Compound & Case & Theory & Nonlocal dispersion term of the adsorption energy [eV] \\
\hline
F$_{2}$ on bare tetragonal rutile SnO$_{2}$(110) & coverage 0.78 per nm², reacted: split into 2 × F (on Sn), 1 F-F bond opened & r2SCAN+rVV10 & -0.20 \\
SiH$_{2}$I$_{2}$ adsorption complex on clean Ta(110) & coverage 0.81 per nm², reacted: split into SiH (on Ta), H (on Ta) and 2 × I (on Ta), 1 Si-H and 2 I-Si bonds opened & r2SCAN+rVV10 & -0.70 \\